Calculated properties

vdW-DF-C09 run on WMo3CrC5 (Amm2), substitutional cobalt impurity at the chromium site, 1 of 5 replaced (remark: doubtful: it includes the strain energy of another functional's geometry) finished: substitution energy E_sub = 1.6 eV
r2SCAN+D3(BJ) run on Ca6SeTe5 (C2/m), I substituting for Te (site 1 of 3), 1 in 20 (remark: doubtful: it includes the strain energy of another functional's geometry) finished: substitution energy E_sub = 0.6 eV
r2SCAN meta-GGA run on CaNbO3 (R3c), substitutional silver impurity at the calcium site, 1 of 6 replaced (remark: doubtful) finished: lattice parameter c = 13.65 Å
DFT (PBEsol) run on MgPb2SnSe4 (P-1), Br substituting for Se (next to 1 Mg, 3 Pb and 2 Sn), 1 in 16 finished: substitution energy E_sub = 0.2 eV
DFT-LDA run on In2PBi (I-42d), (110) surface, 8.9 Å film finished: calculated band gap = 0.8 eV
r2SCAN meta-GGA run on Au6In (P4/mmm), substitutional cadmium impurity at the indium site, 1 of 4 replaced finished: substitution energy E_sub = -0.1 eV
rVV10+SOC run on BaBePH (P3m1), (11-20) surface, film 13.9 angstroms in thickness finished: E_surf = 0.7 J/m2
DFT-LDA run on Tl2CdGeS4 (I-42m), (100) surface, film 7.7 angstroms in thickness (remark: doubtful: it includes the strain energy of another functional's geometry) finished: E_surf = 0.3 J/m2